ScGaAl (P4/nmm)
functional: MACE-MPA-0 (machine-learned potential)
elastic constant C$_{44}$: 37.22 GPa
Poisson's ratio (Hill): 0.256
longitudinal wave speed c$_L$ in a polycrystal: 5.642 km/s
shear sound speed (polycrystalline): 3.231 km/s
Debye temperature from elastic constants: 406.9 K

Li$_2$BaP$_2$ (No. 139)
functional: DFT (PBEsol)
elastic constant C$_{44}$: 49.69 GPa
Poisson's ratio (Hill): 0.155
longitudinal wave speed c$_L$ in a polycrystal: 5.330 km/s
shear sound speed (polycrystalline): 3.407 km/s
Debye temperature from elastic constants: 416.0 K